Simulation summary

- Li₁₆Nb₂N₈O in R3̄, no. 148, +1.5% biaxial strain in (112̄0), no Poisson relaxation: GGA-PBE energy relative to the unstrained cell 2.485 meV/atom, mean in-plane stress, positive in tension 2.739 GPa
- BiSbSe2Te, sheet, +3% biaxial strain in its plane: GGA-PBEsol energy relative to the unstrained cell 12.85 meV/atom, mean in-plane stress, positive in tension 2.201 N/m
- InGaPAs in P3m1, -2.4% biaxial strain in the (0001) plane: GGA-PBEsol energy relative to the unstrained cell 12.82 meV/atom, mean in-plane stress, positive in tension -3.625 GPa
- GeBiSbTe₄ in C2/m, no. 12, -0.5% (010) biaxial strain: r²SCAN energy relative to the unstrained cell 0.437 meV/atom, mean in-plane stress, positive in tension -0.423 GPa
- rock salt barium monotelluride in Fm3̄m, no. 225, [001] axis strained by +2.4%, remaining dimensions unchanged: PET-OMat-S (machine-learned potential) energy relative to the unstrained cell 4.642 meV/atom, uniaxial stress, positive in tension 1.315 GPa
- Cd2VAsO7 in C2/m, +3.6% shear strain between [100] and [010]: LDA energy relative to the unstrained cell 2.595 meV/atom, shear stress 1.725 GPa
- Co₂Ni₂GeSi₃ in Pm, no. 6, uniaxial strain ∥ [001]: -2%: GFN1-xTB (tight binding) energy relative to the unstrained cell 1.797 meV/atom, uniaxial stress, positive in tension -2.055 GPa
- SiGe in Pmm2, +1.6% biaxial strain in the (001) plane: Tersoff (force field) energy relative to the unstrained cell 5.017 meV/atom, mean in-plane stress, positive in tension 2.322 GPa
- BaAlSiH in P3m1, no. 156, +2% (101̄0) biaxial strain: PET-OMAD-S+D3(BJ) (machine-learned potential) energy relative to the unstrained cell 4.692 meV/atom, mean in-plane stress, positive in tension 1.886 GPa
- ordered In₀.₇₅Al₀.₂₅P in R3m, no. 160, +1% (0001) biaxial strain: GFN1-xTB (tight binding) energy relative to the unstrained cell 1.920 meV/atom, mean in-plane stress, positive in tension 1.204 GPa
- GeSiO4 in C2, +3% biaxial strain in the (010) plane: GGA-PBE energy relative to the unstrained cell 7.746 meV/atom, mean in-plane stress, positive in tension 2.719 GPa
- TiSi₂O₆ in C222, no. 21, uniaxial strain ∥ [010]: -2.4%: GGA-PBE energy relative to the unstrained cell 2.422 meV/atom, uniaxial stress, positive in tension -1.875 GPa
- ordered W₀.₅Mo₀.₅Te₂ in Cm, no. 8, +2% (100) biaxial strain: rev-vdW-DF2 energy relative to the unstrained cell 8.573 meV/atom, mean in-plane stress, positive in tension 2.720 GPa
- MnPtNi₂ in Pmm2, no. 25, -0.8% (010) biaxial strain: SevenNet-0 (machine-learned potential) energy relative to the unstrained cell 0.905 meV/atom, mean in-plane stress, positive in tension -1.474 GPa
- Ga₃AlAs₃Sb in Cm, no. 8, uniaxial strain ∥ [001]: +1.6%: GFN1-xTB (tight binding) energy relative to the unstrained cell 1.419 meV/atom, uniaxial stress, positive in tension 1.170 GPa
- BiSbTe₃, 2D sheet, isotropic in-plane strain of +1.6%: PET-OMAD-S (machine-learned potential) energy relative to the unstrained cell 2.917 meV/atom, mean in-plane stress, positive in tension 0.892 N/m
- cubic barium titanium oxide in Pm3̄m, no. 221, -4.5% (001) biaxial strain: MACE-MPA-0 (machine-learned potential) energy relative to the unstrained cell 60.15 meV/atom, mean in-plane stress, positive in tension -17.89 GPa
- AsTe in Fm3̄m, no. 225, -1% (111) biaxial strain: LDA energy relative to the unstrained cell 0.761 meV/atom, mean in-plane stress, positive in tension -0.638 GPa
- InSbSeTe₂ in Imm2, no. 44, +2.4% biaxial strain in (001), no Poisson relaxation: SevenNet-l3i5 (machine-learned potential) energy relative to the unstrained cell 8.765 meV/atom, mean in-plane stress, positive in tension 1.793 GPa
- PtSn₄ in Ccce, no. 68, -0.75% (001) biaxial strain: MACE-MPA-0 (machine-learned potential) energy relative to the unstrained cell 0.874 meV/atom, mean in-plane stress, positive in tension -0.786 GPa
- VAu₄ in I4/m, no. 87, -2.4% (110) biaxial strain: SevenNet-l3i5 (machine-learned potential) energy relative to the unstrained cell 5.716 meV/atom, mean in-plane stress, positive in tension -2.127 GPa
- Fe3Co2Ni2 in Cm, +1.5% biaxial strain in the (010) plane: MACE-MPA-0 (machine-learned potential) energy relative to the unstrained cell 5.392 meV/atom, mean in-plane stress, positive in tension 4.834 GPa
- CoPd3Si4 in Pm, -1.2% biaxial strain in the (001) plane: GGA-PBE (remark: doubtful: it includes the strain energy of another functional's geometry) energy relative to the unstrained cell 8.630 meV/atom
- fluorite-type PtSn2 in Fm-3m, -2.4% biaxial strain in the (001) plane, other dimensions held: GGA-PBE (remark: doubtful) energy relative to the unstrained cell 17.14 meV/atom